{"compound": "NbWSnS₆", "system": "2D form", "method": "GGA-PBEsol", "density of states within about 0.4 eV of the Fermi level [states/eV per atom]": 0.347}
{"compound": "ordered Mg₀.₅Zn₀.₅O(100) slab", "space_group": "Pmma, orthorhombic", "system": "6.4 Å thick film", "method": "GGA-PBEsol", "ionization energy [eV]": 5.17}
{"compound": "Mg2Pt", "space_group": "I4/mcm", "system": "Mn substituting for Mg, 1 in 16", "method": "GGA-PBEsol", "density of states within about 0.4 eV of the Fermi level [states/eV per atom]": 0.338, "spin polarisation near the Fermi level [%]": -7.41, "net spin moment of the cell [μB]": 4.322, "largest spin moment on one atom [μB]": 3.964}
{"compound": "ZnInSn", "space_group": "F-43m, cubic", "system": "point defect Li(Zn), 1 out of 8", "method": "r2SCAN meta-GGA", "density of states within about 0.4 eV of the Fermi level [states/eV per atom]": 0.383}
{"compound": "CaMgAuAl", "space_group": "C2/m", "method": "GGA-PBEsol", "energy of formation [eV/atom]": -0.55}
{"compound": "V₆Ga₂C(101) slab", "space_group": "I4/mmm, tetragonal", "system": "17.6 Å thick film", "method": "SG4", "work function [eV]": 4.27}
{"compound": "ScIrGa2", "space_group": "P21/m", "method": "HSE06 hybrid DFT", "density of states within about 0.4 eV of the Fermi level [states/eV per atom]": 0.441}
{"compound": "TiNb₅Al₂C₄", "space_group": "P3m1, trigonal", "system": "point defect Sn(Nb) (site 2 of 5), 1 out of 20", "method": "SevenNet-0 (machine-learned potential)", "substitution energy [eV]": 3.01}